Computed values

compound	system	theory	remark	result
(101) face of α-cristobalite (SiO2) bearing 4.9 OCH3 groups per square nanometer	reaction OMe* + HfCl4 → Cl* + HfCl3(OMe), in-plane cell area 1.63 nm², pressure of the gas 10 Pa	transition-state theory on rev-vdW-DF2//r2SCAN+rVV10	this method missed its lab check on sticking probabilities	Arrhenius Ea of the reaction from the adsorbed state at 250 °C 1.30 eV; log10 of the forward rate constant from the adsorbed state (s⁻¹) at 250 °C -1.2; decadic logarithm of the reverse reaction rate constant, k in s⁻¹, at 250 °C 8.5; log10 of the fraction of impinging molecules that react at 250 °C -12.1
amorphous HfO2 slab with a coverage of 6.7 OH nm⁻², holding the Ru(dmbd)(CO)2 fragment left when Ru(dmbd)(CO)3 loses CO	reaction Ru(dmbd)(CO)2* + H2 → Ru(dmbd)(CO)(H2)* + CO, in-plane cell area 1.19 nm², pressure of the gas 10 Pa	transition-state theory on HSE06-D3(BJ)//r2SCAN+rVV10	not checked against measurements; one patch of a glass that a learned potential made; the ligand could probably leave far faster unaided; the precursor's own reaction is doubtful; with estimated vibrations	log10 of the forward rate constant from the adsorbed state (s⁻¹) at 250 °C -3.8